[HSE06 on r2SCAN geometries] a-In-Ga-O (cation ratio In:Ga = 3:1), In atom (bonded to 5 O; 3.56 Å from the defect) at interstitial H (charge +1; as a hydroxyl; nearest metals Ga at 2.5 Å, In at 2.5 Å, Ga at 2.7 Å, In at 2.7 Å and Ga at 3.0 Å) (remark: such values missed their lab check, which had only other elements; a learned potential made the glass; includes a lasting rearrangement of the glass; the sign means little, as η is near 1): ¹¹⁵In NQCC (C_Q) = -204 MHz
[HISS] Si-I, Se–Bi complex (Se_Si–Bi_Si), net magnetization 0 μB (q = +1), 1 μB (q = 0) (remark: it has rearranged away from the named sites; from an extrapolated curve; such barriers missed their lab check, and real ones can be far lower): classical e⁻ capture barrier (CCD curve crossing, q_initial = +1) = 0.05 eV
[HSE] As_Ga near the interface of pseudomorphic In0.5Ga0.5As on InP(001), 2.3-Å depth into In0.5Ga0.5As relative to interface 1, bonded to 4 As atoms (remark: one site in one model; this method missed its lab check): effective correlation energy U_eff at charge state +1 = 0.29 eV
[r²SCAN] AlOs (Pm-3m), W atom occupying an Al lattice site: Bader charge on W = 1.13 e, W site moment, m(W) = 0 μ_B, Ω_rel = 3.9 Å³, closest W-Os contact = 2.62 Å, closest W-Al contact = 3.01 Å
[r²SCAN] PdSi (Pnma), structure type MnP, lattice parameters b < a < c, [001] tensile test under uniaxial stress conditions: Young's modulus E in the linear elastic regime = 138 GPa
[r2SCAN+rVV10] dimerized Ge(100) slab (2×1 reconstruction, one terminal H per dimer atom), gain peak (mostly the symmetric C-H stretch of CH3 bonded to N; the higher in wavenumber of 2 such) in the infrared difference spectrum (after less before, reacting groups only, field normal to the surface, 20 cm-1 line width) of the step Ge-H* + Hf(NMe2)4 → Ge-Hf(NMe2)3* + HNMe2, 1.3 nm² supercell (remark: the product may have lower forms): ν̃_harm = 2948 1/cm
[HSE] ZnGaInO4 (P2/m), W–Li complex (W_In–Li_Zn), Ga and Zn ordered in rows, charge +1, spin 1/2, on the In site with 6 O at a mean 2.19 Å, about C1 symmetry, nucleus: W with 6 O at 1.85 to 2.08 Å, part of the defect and with the most spin (remark: transition-metal guests' couplings missed their lab check; sensitive to the k-mesh; much of the isotropic part may be the PAW potential's error; the PAW potential made test molecules' isotropic parts too large; the orbital term is left out, and may be large; the isotropic part lacks core polarization; in a test radical the isotropic part was over 25% off the all-electron value): ¹⁸³W Fermi contact coupling a_iso = -90.0 MHz
[HSE06 on r2SCAN geometries] a-In-Zn-O (cation ratio In:Zn = 1:5), Zn atom (bonded to 4 O; 3.93 Å from the defect) at an O vacancy holding two H (charge +2; as one H on metal and a hydroxyl; the missing O was bonded to 2 In and 2 Zn; nearest metals Zn at 1.9 Å, Zn at 1.9 Å, In at 2.6 Å, In at 2.9 Å and Zn at 3.3 Å) (remark: such values missed their lab check; a learned potential made the glass): zinc-67 quadrupolar coupling C_Q = -7.8 MHz
[CCSD(T)//ωB97X-D3(BJ)] gaseous BMe(NMe2)2, name: bis(dimethylamino)(methyl)borane (remark: not checked against measurements): AIE = 7.59 eV
[HSE06 at r2SCAN's lattice] HfSiO4 (I41/amd), B on Si's site next to Ti on Hf's site, charge -1, C2v symmetry, local vibrational mode: the 3rd highest of 4, in a phonon gap (remark: its lab check passed, but had no case like this): ν_harm = 790 1/cm
[ωB97M-V//ωB97X-D3(BJ)] bimolecular gas-phase exchange WO2Cl2 + AlH(CH3)2 → WH(O)2Cl + Al(CH3)2Cl: transmission coefficient κ (Eckart tunneling, highest TS, 100 °C) = 1, transmission coefficient κ (Eckart tunneling, highest TS, 200 °C) = 1, transmission coefficient κ (Eckart tunneling, highest TS, 300 °C) = 1, transmission coefficient κ (Eckart tunneling, highest TS, 400 °C) = 1
[r2SCAN molecular dynamics] (2×1)-reconstructed Si0.5Ge0.5(100) surface with every dimer atom capped by a single H, one impact of a neutral 25 eV Ar atom, incident along the surface normal, aim point 0.1 Å from the topmost Si, trajectory 0.50 Å from H (1.4 Å above the top) and 0.10 Å from a top Si, T = 0 K, depth measured down from the topmost host atom (negative above) (remark: one trajectory, not a mean): ΔPE at 33.4 fs = 11.60 eV, ΔPE at 67.3 fs = 13.07 eV, ΔPE at 143.3 fs = 18.62 eV, ΔPE at 212.4 fs = 16.99 eV, ΔPE at 329.6 fs = 14.04 eV, ΔPE at 405.4 fs = 12.40 eV
[rev-vdW-DF2//r2SCAN+rVV10] (111) surface of CdF2, reaction Cd* + F* + SiH4(g) → CdH* + SiH3F(g) at a top Cd atom (originally bonded to 7 F), surface unit cell of 1.50 nm² (remark: not checked against measurements; a state may be metastable): reaction energy of the ligand's uptake = 0.14 eV
[r2SCAN+rVV10] polar orthorhombic (Pca21) HfO2 with La on 6.25% of the cation sites and Ta on 6.25% of the cation sites, (001) film at +2% biaxial strain, one quasi-random Hf28La2Ta2O64 cell, uniform polarization reversal through the tetragonal structure (remark: not checked against measurements; the tetragonal structure is no minimum here, so the path may pass by others): total energy change on polarization reversal with the dopant configuration frozen = -6.2 meV per formula unit, half the switched polarization along c = 43.6 μC cm⁻²
[rev-vdW-DF2] Hf in place of one Ti atom 3.1 Å below the Si/Ti-terminated TiSi(210) surface, axes b < c < a (remark: this method missed its lab check on pure metals): substitutional energy of Hf at the Ti site (μ_Hf and μ_Ti from the pure solids) = 0.02 eV, energy change on moving the impurity to this site from an equivalent site 5.1 Å below the surface = -0.09 eV
[DD-PBE0 on HSE06 geometries] c-In2O3, Ga–Ga complex (Ga_In–Ga_In), charge +1, spin 1/2, on the In site with 6 O at a mean 2.18 Å and the In site with 6 O at a mean 2.19 Å, about C1 symmetry, nucleus: O with 1 Ga at 2.08 Å and 2 In at 2.19 to 2.31 Å, with the most spin: ¹⁷O isotropic hyperfine coupling constant = -47.4 MHz, ¹⁷O anisotropic HFCC A_aniso (A∥ = A_iso + 2A_aniso) = -124 MHz, quadrupolar coupling constant χ of oxygen-17 = -13.0 MHz, net spin within the atom's Voronoi cell = 0.828 electrons
[r2SCAN ΔSCF on r2SCAN+rVV10 geometries] bare GaN(10-10), surface N atom (bonded to 3 Ga, and to Mg of the adsorbate; level with the adsorbate-free surface's top heavy atom) beside intact adsorbed MgCp2, coverage 1.01 per nm² (remark: its lab check passed, but had no case like this; partly dissociated, with a bond stretched by over 18%): N 1s binding energy (referenced to the vacuum level of the adsorbate-free surface, calibrated to one measured line) = 401.33 eV, N 1s BE shift from the substrate signal = -0.46 eV, N 1s CLS in the initial-state approximation, relative to the substrate peak = -0.58 eV, final-state contribution to the N 1s core-level shift relative to the substrate peak = 0.12 eV
[transition-state theory on RPBE with PBEsol's prefactor] isolated Ag adatom at a close-packed step edge of Ta(110) (remark: the same calculation in r2SCAN+rVV10 missed its lab check on barriers): jump rate per path over the step edge to the lower terrace at 25 °C = 820000 s⁻¹, jump rate per path over the step edge to the lower terrace at 100 °C = 1.4e+07 s⁻¹, jump rate per path over the step edge to the lower terrace at 250 °C = 3.6e+08 s⁻¹, jump rate per path over the step edge to the lower terrace at 400 °C = 2.2e+09 s⁻¹
[r2SCAN+rVV10 on rescaled rev-vdW-DF2 geometries] S on one N site 0.8 Å below the N-terminated ε-TaN(10-11) surface, relaxed S position: off-site (remark: the same calculation in rev-vdW-DF2 missed its lab check on pure metals): substitution energy (S taken from gaseous H2S minus H2, N returned to gaseous NH3 minus 3/2 H2) = -0.61 eV, energy change on moving the impurity to this site from an equivalent site 4.8 Å below the surface = -3.51 eV
[DD-RSH-CAM] ferroelectric LiNbO3 (R3c), Pt on Li's site (remark: this charge state isn't settled): dNN(Pt–O) at q = +7 = 1.95 Å, magnitude of the Pt displacement from its lattice site for defect charge +7 = 0.35 Å, dNN(Pt–O) at q = +4 = 1.94 Å, magnitude of the Pt displacement from its lattice site for defect charge +4 = 0.27 Å, dNN(Pt–O) at q = +3 = 1.97 Å, magnitude of the Pt displacement from its lattice site for defect charge +3 = 0.27 Å
[TASK on r2SCAN geometries] wurtzite CdS (P63mc) with I on 1.39% of the S sites (2.8×10²⁰ cm⁻³), periodic array of neutral dopants, at the undoped r2SCAN+rVV10 lattice, no spin-orbit coupling (remark: not checked against measurements): shift of the lowest VBM sublevel (doped − undoped) = -0.243 eV, share of the valence-band-edge spectral weight in the lowest split level = 7 %, doping shift ΔEv of the second-lowest-energy component of the split VB edge = 0.008 eV, spectral weight w of the second-lowest-lying state split from the VB edge = 91 %
[r²SCAN] one added water molecule (whole or as two hydroxyls) in amorphous In-Zn oxide (In:Zn = 2:1), mean over sites beside voids, Fermi level at the conduction band minimum, against water vapour (remark: a learned potential made the glass; not checked against measurements, and a related check on crystals missed; without dispersion): formation energy, charge 0, as two hydroxyls = -1.42 eV, formation energy, charge 0, as a whole molecule = -0.81 eV
[optB88-vdW//rev-vdW-DF2] surface reaction RuCl(CO)3_ads → Ru(CO)3_ads + Cl_ads on RuAl(110), Al/Ru termination (remark: the same calculation in rev-vdW-DF2 missed its lab check): barrier height from the adsorbed reactant to the transition state = 0.24 eV
[r2SCAN+rVV10] HfO2 (amorphous, surface OH: 6.7 nm⁻²), band of the Hf-O stretch of OH bonded to Hf (mixed with the bend of OH bonded to Hf; 2 modes per cell) at the reacting site before the step O-H* + HfCl4 → O-HfCl3* + HCl, 1.2 nm² supercell (remark: such values missed their lab check in r2SCAN+rVV10; one small patch, and a learned potential made the glass): harmonic band position averaged over modes with intensities as weights = 567 1/cm
[BEEF-vdW on rescaled rev-vdW-DF2 geometries] Ag_Ti in Ti5Si3(0001) (Si/Ti-terminated, site depth 0.2 Å) (remark: the same calculation in rev-vdW-DF2 missed its lab check on pure metals): substitutional energy of Ag at the Ti site (μ_Ag and μ_Ti from the pure solids) = 0.64 eV
[binary-encounter-Bethe (BEB) theory on G0W0 levels//ωB97X-D3(BJ)] gaseous n-C3F7OCF=CF2, name: perfluoro(propyl vinyl ether) (remark: not checked against measurements): total electron impact ionisation cross-section at 100 eV = 19.9 Å², total electron impact ionisation cross-section at 200 eV = 18.5 Å², total electron impact ionisation cross-section at 500 eV = 12.3 Å², total electron impact ionisation cross-section at 1000 eV = 7.90 Å²
[HSE] N vacancy with 2 H atoms added near the interface between Si3N4 and the polar faces of GaN, 1.4 Å deep in GaN, interface 1, Ga-face (0001) GaN/Si3N4 (remark: one site in one model; its depth differs with its charge): spin-only total magnetic moment of the supercell, charge state +1 = 0.00 μ_B
[DD-r2SCAN] theta-Al2O3 (C2/m), Hf on Al's site, on the Al site with 6 O neighbours at a mean 1.93 Å, net spin 1 μB at charge 0 and 0 μB at charge -1: ΔQ (0/-1) = 2.84 amu^½ Å, largest atom displacement on changing charge state, 0/-1 = 0.29 Å
[ωB97M-V without VV10//ωB97X-D3(BJ)] gaseous TeH(OtBu), name: (tert-butoxo)hydridotellurium: permanent dipole moment (PDM) = 1.37 D
[r²SCAN] regular O atom near the interface of Al2O3 on As-terminated In0.5Ga0.5As(001), 1.5 Å into the amorphous Al2O3 from interface 1, the upper As-terminated (001) face of In0.5Ga0.5As against Al2O3, total charge +1, reaction: H in a bond of the channel → H on the interface's O (remark: one path at one site in one model; an end point may not be fully relaxed; the path dips below its start; the reactants have a lower arrangement; not checked against measurements): reaction energy ΔEr (EFS − EIS) = -0.44 eV
[r²SCAN] MgO (Fm-3m), F on O's site next to interstitial H, charge 0, C3v symmetry, atom: the defect's H, with 3 Mg and 1 F as neighbours: largest eigenvalue of the on-site force-constant matrix (all other atoms held fixed) = 9.57 eV/Å², second-largest eigenvalue of the single-atom Hessian (all other atoms frozen) = 9.54 eV/Å², minimum principal value of the onsite force-constant tensor Φii (all other atoms clamped) = 6.79 eV/Å², harmonic ZPE(H) − ZPE(D) = 82 meV
[optB88-vdW//rev-vdW-DF2] Ru(hfac)2(CO)2 adsorbed on Ru(0001) precovered with 3.8 CO per nm², 1.59 nm² cell, hfac: hexafluoroacetylacetonate (remark: the same calculation in rev-vdW-DF2 missed its lab check on clean surfaces): energy of adsorption (negative = exothermic) = -3.03 eV, change in adsorption energy relative to the clean surface (positive = weaker binding) = 0.45 eV